Simulation summary

crystal & symmetry & method & V/N [Å^3/atom] \\
\hline
Ba2PtCuSb2 & P-6m2, #187 & PET-OMAD-S (machine-learned potential) & 28.6 \\